tetragonal Ti2NiZn in P4mm, tetragonal by r2SCAN → N_3d(E_F) of Ti in states/(eV·Ti atom) 0.69, N_3d(E_F) of Ni in states/(eV·Ni atom) 0.38, N_3d(E_F) of Zn in states/(eV·Zn atom) 0.007
triclinic Er4Pt9Al24 in P-1, triclinic by r2SCAN → N_5d(E_F) of Er in states/(eV·Er atom) 0.39, N_5d(E_F) of Pt in states/(eV·Pt atom) 0.089, N_3p(E_F) of Al in states/(eV·Al atom) 0.14
Sc2CuSi in P21/m by r2SCAN → N_3d(E_F) of Sc in states/(eV·Sc atom) 0.93, N_3d(E_F) of Cu in states/(eV·Cu atom) 0.094, N_3p(E_F) of Si in states/(eV·Si atom) 0.10
SrLaY2Fe in P4/mmm by r2SCAN → N_4d(E_F) of Sr in states/(eV·Sr atom) 0.65, N_5d(E_F) of La in states/(eV·La atom) 0.92, N_4f(E_F) of La in states/(eV·La atom) 0.10, N_4d(E_F) of Y in states/(eV·Y atom) 0.61, N_3d(E_F) of Fe in states/(eV·Fe atom) 0.48
tetragonal Fe5Se4 in I4/m, tetragonal by r2SCAN → N_3d(E_F) of Fe in states/(eV·Fe atom) 0.46, N_4p(E_F) of Se in states/(eV·Se atom) 0.24
tetragonal BaMnAgP in P4/nmm, tetragonal by r2SCAN → N_5d(E_F) of Ba in states/(eV·Ba atom) 0.44, N_3d(E_F) of Mn in states/(eV·Mn atom) 0.43, N_4d(E_F) of Ag in states/(eV·Ag atom) 0.013, N_3p(E_F) of P in states/(eV·P atom) 0.042
orthorhombic Mn5Al in Cmmm, orthorhombic by r2SCAN → N_3d(E_F) of Mn in states/(eV·Mn atom) 0.52, N_3p(E_F) of Al in states/(eV·Al atom) 0.30
tetragonal Ti2FePt2CuAl2 in P-4m2, tetragonal by r2SCAN → N_3d(E_F) of Ti in states/(eV·Ti atom) 0.78, N_3d(E_F) of Fe in states/(eV·Fe atom) 0.85, N_5d(E_F) of Pt in states/(eV·Pt atom) 0.23, N_3d(E_F) of Cu in states/(eV·Cu atom) 0.14, N_3p(E_F) of Al in states/(eV·Al atom) 0.21
tetragonal Sr2NiAl4Ge2 in I4/mmm, tetragonal by r2SCAN → N_4d(E_F) of Sr in states/(eV·Sr atom) 0.31, N_3d(E_F) of Ni in states/(eV·Ni atom) 0.14, N_3p(E_F) of Al in states/(eV·Al atom) 0.081, N_4s(E_F) of Ge in states/(eV·Ge atom) 0.018, N_4p(E_F) of Ge in states/(eV·Ge atom) 0.16
tetragonal MgPdPt4As in P4/mmm, tetragonal by r2SCAN → N_4d(E_F) of Pd in states/(eV·Pd atom) 0.29, N_5d(E_F) of Pt in states/(eV·Pt atom) 0.31, N_4s(E_F) of As in states/(eV·As atom) 0.032, N_4p(E_F) of As in states/(eV·As atom) 0.18
rhombohedral CaIrO3 in R-3, rhombohedral by r2SCAN → N_3d(E_F) of Ca in states/(eV·Ca atom) 0.009, N_5d(E_F) of Ir in states/(eV·Ir atom) 0.24, N_2p(E_F) of O in states/(eV·O atom) 0.045
LaZn2Al6 in P4/mmm by r2SCAN → N_5d(E_F) of La in states/(eV·La atom) 1.08, N_4f(E_F) of La in states/(eV·La atom) 0.12, N_3d(E_F) of Zn in states/(eV·Zn atom) 0.017, N_3p(E_F) of Al in states/(eV·Al atom) 0.36